Formula & Symmetry & System & Method & Remark & Result \\
\hline
IrIn$_3$ & P4$_2$/mnm, no. 136 & - & LDA & - & volume 21.6 Å³/atom \\
YAu2Tl & Fm-3m & at 1.5 GPa & PET-OMat-S (machine-learned potential) & - & lowest optical phonon at the zone centre (negative if imaginary) 61.09 cm⁻¹ \\
KCuH$_2$O$_2$ & C2, no. 5 & - & GW (G0W0@PBE) & - & calculated band gap 4.55 eV \\
InGa$_2$AlO$_6$ & Cm, no. 8 & +1% uniaxial strain along [010] & r²SCAN & doubtful: it includes the strain energy of another functional's geometry & energy relative to the unstrained cell 1.206 meV/atom \\
LiMg6MnO8 & P4/mmm & +2% biaxial strain in the (100) plane, other dimensions held & PBEsol & - & density of states within about 0.4 eV of the Fermi level 0.043 states/eV per atom; largest spin moment on one atom 3.200 μB; energy relative to the unstrained cell 7.957 meV/atom; mean in-plane stress, positive in tension 6.542 GPa \\
YNbO$_4$ & P-4m2, no. 115 & - & PBEsol & doubtful & electron effective mass 0.60 m_e \\
In$_2$GaBAs$_4$ & I-4, no. 82 & +2% biaxial strain in the (100) plane & PBEsol & - & energy relative to the unstrained cell 5.884 meV/atom; mean in-plane stress, positive in tension 2.155 GPa \\
Mg$_2$TiSiO$_6$ & R-3, no. 148 & R-3 order with 100% unlike pairs & PBEsol & doubtful & hole mass (harmonic mean over directions) 2.720 m_e \\